1. hydroxylated α-cristobalite SiO<sub>2</sub>(101) (single silanols, 4.9 OH/nm²), band of the O-H stretch of OH bonded to Si (one mode per cell) at the reacting site after the step O-H* + SiMe3(NMe2) → O-SiMe3* + HNMe2, 1.6 nm² cell: HSE06-D3(BJ) (remark: the product may have lower forms) average bond length for the stretching mode 0.958 angstrom
2. TiSi<sub>2</sub> in Cmcm, Ag interstitial defect: optB86b-vdW on r2SCAN geometries (remark: not checked against measurements) E<sub>sol</sub>(Ag) vs. bulk Ag 4.53 eV
3. gas-phase ion-pair formation e⁻ + InCl2(hmds) → InCl(hmds)⁺ + Cl⁻ + e⁻, hmds: bis(trimethylsilyl)amido: ωB97M-V//ωB97X-D3(BJ) (remark: not checked against measurements) 0 K thermochemical threshold energy 6.94 eV
4. monoclinic HfO<sub>2</sub> with a fluorinated (001) face carrying bridging fluorine at an areal density of 7.6 nm⁻², surface Hf atom (bonded to 4 O and 2 F, and to Cl of the adsorbate; 1.1 Å below the adsorbate-free surface's top heavy atom) beside reacted SiCl4 (split into Cl3Si (on Hf and O) and Cl (on Hf)), coverage 0.95 per nm²: r2SCAN ΔSCF on r2SCAN+rVV10 geometries (remark: its lab check passed, but had no case like this; one of several forms of this termination; the surface is metastable, as it has a lower form; its calibration, in a metal, may not carry over; other products may be lower; less sure for a transition metal in a compound) Hf 4f7/2 binding energy (referenced to the vacuum level of the adsorbate-free surface, calibrated to one measured line) 22.66 eV